First-principles data

W-substituted Al(111) with 25% W in the first atomic layer; GGA-PBEsol (remark: the added element's arrangement is assumed); work function Φ: 4.2 eV
TiN (titanium nitride) (Fm-3m), cleavage along a (100) plane decorated with O interstitials, areal density of O 2.79 per nm² (1 every 4 planar primitive cells), neutral cell, cleaved between layers 2.12 Å apart with Ti and N outermost on each face, O on the surface after separation and relaxation; r²SCAN; work function Φ (of the face with O): 5.5 eV